Simulation summary

| Compound | Symmetry | Case | Theory | Remark | Result |
|---|---|---|---|---|---|
| CrZn8 | I4/mmm | - | DFT (r2SCAN) | - | density 7.487 g/cm3; ⟨dNN⟩ 2.689 Å; lattice parameter along the a axis 8.117 Å; lattice parameter c 3.872 Å; average distance between Zn and its 12 nearest neighbours 2.715 Å |
| ordered Ba0.5Ca0.5AgZn(11-20) | P-3m1, #164 | thickness t = 9.3 Å | DFT-PBEsol | - | specific surface energy 0.77 J m-2 |
| Pd9 Ti2 Y1 | P4/mmm, #123 | copper atom occupying a palladium lattice site (site 4 of 4), 1 out of 18 | DFT (r2SCAN) | - | substitution energy 0.77 eV |
| Na1 Rh1 Se2 | R-3m, #166 | nickel atom occupying a rhodium lattice site, 1 out of 7 | DFT (r2SCAN) | - | lattice parameter along the a axis 3.769 Å; lattice parameter c 19.71 Å; average distance from the impurity site to the 6 nearest atoms 2.502 Å; lattice volume change on a per-atom basis -0.382 % |
| Cu6 Pt1 Zn1 | P4/mmm, #123 | neutral platinum on the copper site (site 1 of 2), 32-atom cell, chemical potentials of the pure elements | hybrid DFT (HSE06) | doubtful: it includes the strain energy of another functional's geometry | formation energy -0.32 eV |
| Hf2ZrScAl6 | C2 | - | PET-OMat-S (machine-learned potential) | - | transverse elastic wave velocity in the polycrystal 3.279 km s⁻¹; Debye temperature (elastic) 408.5 K |
| Al2 Co1 | P4/mmm, #123 | - | DFT (LDA) | - | DOS within ~0.4 eV of EF 0.457 states/eV per atom |
| Ag3 Cr1 S4 | I-42m, #121 | neutral missing chromium atom, 32-atom host supercell | DFT (r2SCAN) | - | DOS within ~0.4 eV of EF 0.570 states/eV per atom; spin polarization near the Fermi level 22.32 %; highest spin magnetic moment among all atomic sites 1.543 μB |
| ordered MoS0.5SeTe0.5 | P-6m2, #187 | neutral missing molybdenum atom (next to 3 Se and 3 Te), 36-atom cell, chemical potentials of the pure elements | N12 | doubtful: it includes the strain energy of another functional's geometry | formation energy 4.52 eV |
| ordered Y3Mg1.5Zn0.5Ga | Cm, #8 | - | DFT-PBEsol | - | average volume per atom 23.9 Å³ per atom |
| Pb1 Sn2 Te3(100) | Immm, #71 | thickness t = 6.7 Å | hybrid DFT (HSE06) | doubtful: it includes the strain energy of another functional's geometry | specific surface energy 0.44 J m-2 |
| Ga2Al2SbP3 | Pm | - | PBEsol+D3(BJ) | doubtful: it includes the strain energy of another functional's geometry | GaAlSb2–GaAlP2 mixing energy (R3m endmembers as reference) 41.77 meV atom⁻¹ |
| Ga2 La1 Pd1 Pt1 | Cmme, #67 | silver atom occupying a platinum lattice site, 1 out of 6 | DFT (r2SCAN) | - | DOS within ~0.4 eV of EF 0.585 states/eV per atom |
| Au5 Cu1(10-10) | P-62m, #189 | thickness t = 12.7 Å | DFT (r2SCAN) | - | DOS within ~0.2 eV of EF 0.258 states/eV per atom |
| Ga1 H6 K2 Na1 | Fm-3m, #225 | - | DFT-PBEsol | - | shear modulus (VRH average) 22.29 GPa; VRH-averaged elastic modulus E 53.22 GPa; elastic modulus C11 55.92 GPa; elastic modulus C12 15.46 GPa; elastic modulus C44 23.78 GPa; maximum phonon frequency at Γ (simulation cell) 1518 1/cm |
| Eu1 Ge3 Pt1(100) | I4mm, #107 | thickness t = 8.9 Å | optPBE-vdW | - | spin polarization near the Fermi level 72.95 %; highest spin magnetic moment among all atomic sites 6.555 μB |